First-principles data

Within HSE06 hybrid DFT, K2PbBr4 (space group C2/m) is found to have a ⟨dNN⟩ (K site, 7-fold coordination) of 3.430 Å.